crystal, symmetry, method, remark, highest optical phonon frequency at Γ [cm-1]
O6Pb2RuZr, "Pmm2, #25", SevenNet-l3i5 (machine-learned potential), without LO-TO splitting, 707
Cd4Se5Zn, "Imm2, #44", Stillinger-Weber (force field), without LO-TO splitting, 307